DFT results

Th₂SiGeO₈ in I4̄m2 / revTPSS / enthalpy of mixing ΔH_mix from the I41/amd end members ThGeO₄ and ThSiO₄ 4.857 meV per atom